When TaNb3AsP3 (#8) (-4.5% biaxial strain parallel to (001)) is calculated with r2SCAN meta-GGA, the longest distance from Ta to its first shell of neighbours is 2.579 Å and the strain normal to the (001) plane is 3.953 %. When B-tantalum(V) oxide (uniaxial [100] strain of -1.5%) is calculated with HSE06 hybrid DFT, the longest distance from Ta to its first shell of neighbours is 2.166 Å and the mean transverse strain is 0.421 %. We ran HSE06 hybrid DFT on In6TaVO8 (#25) (+1.6% biaxial strain parallel to (001)) and found that its longest distance from Ta to its first shell of neighbours is 1.876 Å and its strain normal to the (001) plane is -2.251 %. We ran r2SCAN meta-GGA on TaNb2Ni2Al7 (#8) (at 16 gigapascals) and found that its longest distance from Ta to its first shell of neighbours is 2.782 Å and its change in volume is -8.710 %. When D0a TaNi3 is calculated with r2SCAN meta-GGA, the longest distance from Ta to its first shell of neighbours is 2.614 Å. We ran r2SCAN+D3(BJ) on TaMo4Se10 (P1) (at 3 GPa) and found that its longest distance from Ta to its first shell of neighbours is 2.556 Å and its change in volume is -5.371 %. When TaNb3Co4P4 (#6) (at 9 gigapascals) is calculated with r2SCAN meta-GGA, the longest distance from Ta to its first shell of neighbours is 2.964 Å and the change in volume is -3.183 %. We ran r2SCAN+D3(BJ) on Ta2WSnS8 (#8) (at 2 gigapascals) and found that its longest distance from Ta to its first shell of neighbours is 2.487 Å and its change in volume is -4.139 %. We ran r2SCAN meta-GGA on Ta4Nb7 (#2) (at 9 gigapascals) and found that its longest distance from Ta to its first shell of neighbours is 2.843 Å and its change in volume is -4.383 %. When TaW5Mo (Fmm2) is calculated with r2SCAN meta-GGA, the longest distance from Ta to its first shell of neighbours is 2.809 Å. When TaTiSi3C5 (#8) (uniaxial [001] strain of +2%) is calculated with r2SCAN meta-GGA, the longest distance from Ta to its first shell of neighbours is 2.095 Å and the mean transverse strain is -0.419 %. When Ta2Zn (Fmmm) is calculated with r2SCAN meta-GGA, the longest distance from Ta to its first shell of neighbours is 3.564 Å. We ran HSE06 hybrid DFT on LaTaN2O (#69) (+0.75% biaxial strain parallel to (001)) and found that its longest distance from Ta to its first shell of neighbours is 2.070 Å and its strain normal to the (001) plane is -0.416 %. When TaNb5Mo6 (#71) is calculated with r2SCAN meta-GGA, the longest distance from Ta to its first shell of neighbours is 2.791 Å. We ran r2SCAN+D3(BJ) on Ti2Ta2Se7Te (Pm) (-3% biaxial strain in the (001) plane) and found that its longest distance from Ta to its first shell of neighbours is 2.589 Å and its strain normal to the (001) plane is 1.723 %. We ran r2SCAN+D3(BJ) on TaPt2Se3Te3 (#8) (at 4 gigapascals) and found that its longest distance from Ta to its first shell of neighbours is 2.811 Å and its change in volume is -8.822 %. We ran r2SCAN+D3(BJ) on TaPt2S3Se3 (#8) (+3.6% biaxial strain parallel to (100)) and found that its longest distance from Ta to its first shell of neighbours is 3.049 Å and its strain normal to the (100) plane is -4.052 %. When C4H12Br6O4Ta2 (#2) (-3% biaxial strain parallel to (001)) is calculated with HSE06+D3, the longest distance from Ta to its first shell of neighbours is 1.813 Å and the strain normal to the (001) plane is 1.224 %. When Zr5TaRu8Ga2 (P2/m) (+1.6% biaxial strain in the (100) plane) is calculated with r2SCAN meta-GGA, the longest distance from Ta to its first shell of neighbours is 2.760 Å and the strain normal to the (100) plane is -1.425 %. When Ti2Ta2Nb2C3 (#12) (+0.75% biaxial strain parallel to (001)) is calculated with r2SCAN meta-GGA, the longest distance from Ta to its first shell of neighbours is 2.189 Å and the strain normal to the (001) plane is -0.574 %. When Ta3Rh5 (#65) (+1.2% biaxial strain parallel to (010)) is calculated with r2SCAN meta-GGA, the longest distance from Ta to its first shell of neighbours is 3.027 Å and the strain normal to the (010) plane is -1.339 %. We ran r2SCAN+D3(BJ) on TaPtTe5 (#63) (-1.5% biaxial strain parallel to (010)) and found that its longest distance from Ta to its first shell of neighbours is 2.933 Å and its strain normal to the (010) plane is 0.868 %. We ran r2SCAN meta-GGA on Ta5NbS8 (#6) (at 1.5 gigapascals) and found that its longest distance from Ta to its first shell of neighbours is 2.844 Å and its change in volume is -1.530 %. When Ta3Ti3WIr5 (#35) (at 2.5 gigapascals) is calculated with r2SCAN meta-GGA, the longest distance from Ta to its first shell of neighbours is 3.509 Å and the change in volume is -0.936 %.